PtB [P-6m2], (11-21) surface, another cut; r²SCAN+rVV10 (remark: perhaps lowered by a distortion); surface energy σ 0.6 J m-2
Yb3Ag2Te4 [F-43m], (100) surface; r²SCAN+rVV10; surface energy σ 0.6 J m-2
BaNbS3 [P63/mmc], (21-30) surface; r2SCAN; surface energy σ 0.3 J m-2
Hg4AuTe5 [Imm2], (010) slab; PBE; surface energy σ 0.1 J m-2
Li<sub>2</sub>ThN<sub>2</sub>(0001) surface [P-3m1]; r²SCAN+rVV10; surface energy σ 0.9 J m-2
TaON(01-12) surface [R-3m]; r²SCAN+D4; surface energy σ 0.1 J m-2
LiAlTiO4 [Imma], (103) surface; r2SCAN; surface energy σ 1.5 J m-2
Sr<sub>2</sub>InN(130) surface [Cmcm]; r²SCAN+rVV10; surface energy σ 0.7 J m-2
ZnAl<sub>2</sub>Rh<sub>2</sub>O<sub>7</sub>(111) surface [P-1]; r2SCAN; surface energy σ 1.6 J m-2
K<sub>7</sub>AgSc<sub>8</sub>Cl<sub>16</sub>F<sub>16</sub>(100) surface [Fmm2]; r2SCAN; surface energy σ 0.4 J m-2
LuAuSn(10-12) surface [P-6m2]; r²SCAN+rVV10; surface energy σ 1.2 J m-2
Y2NiRu [Fm-3m], (110) surface; r2SCAN; surface energy σ 1.5 J m-2